DFT results

DFT (LDA) predicts that diantimony trisulfide [C2/m] (remark: doubtful: it includes the strain energy of another functional's geometry) has a heat of formation of -0.32 eV per atom. Experimentally, Sb2S3 (amorphous, orange) has a formation enthalpy of -36 kcal/mol (298 K). DFT (PBE) gives In2AlP2As [P3m1] (remark: without LO-TO splitting) a highest-frequency Γ mode without LO–TO splitting of 409 cm⁻¹. SevenNet-l3i5 (machine-learned potential) predicts that Cd4Te2SeS [P-42m] has a B0 of 40 GPa. LAK predicts that Na2TaNbS6 [R3] has a CBM effective mass of 0.55 m_0.